DFT results

| Formula | Symmetry | Case | Method | Remark | Result |
|---|---|---|---|---|---|
| orthorhombic MgHgSe$_{2}$ | No. 31 | - | a photovoltaic cell's simulation (drift-diffusion, with HSE06's gap and AMSET on r²SCAN's bands) | - | laser power converter efficiency at a wavelength of 450 nm 27.2 %; fill factor (FF) under a 450 nm laser 83 %; short-circuit current per unit incident power under 450 nm laser illumination 346 mA/W; open-circuit photovoltage under laser excitation at 450 nm 0.95 V |
| orthorhombic Er$_{3}$GaS$_{6}$ | No. 36 | - | a photovoltaic cell's simulation (drift-diffusion, with HSE06's gap and AMSET on r²SCAN's bands) | - | laser power converter efficiency at a wavelength of 450 nm 0.00 % |
| orthorhombic MgZnTe$_{2}$ | No. 31 | light: 450, lifetime: 1, gap: G0W0, bands: semilocal | a photovoltaic cell's simulation (drift-diffusion, with G0W0's gap and AMSET on r²SCAN's bands) | - | laser power converter efficiency at a wavelength of 450 nm 0.00 % |
| Ag2Ga2TeS3 | C2 | - | a photovoltaic cell's simulation (drift-diffusion, with HSE06's gap and AMSET on r²SCAN's bands) | - | laser power converter efficiency at a wavelength of 450 nm 46.9 %; fill factor (FF) under a 450 nm laser 86 %; short-circuit current per unit incident power under 450 nm laser illumination 358 mA/W; open-circuit photovoltage under laser excitation at 450 nm 1.52 V |
| orthorhombic MgCdSe$_{2}$ | No. 31 | light: 450, lifetime: 1, gap: HSE06, bands: semilocal, hole mobility: 10 | a photovoltaic cell's simulation (drift-diffusion from r²SCAN+rVV10 and HSE06, with an input set by hand) | with an input set by hand | laser power converter efficiency at a wavelength of 450 nm 57.2 %; open-circuit photovoltage under laser excitation at 450 nm 1.89 V; short-circuit current per unit incident power under 450 nm laser illumination 353 mA/W; fill factor (FF) under a 450 nm laser 86 % |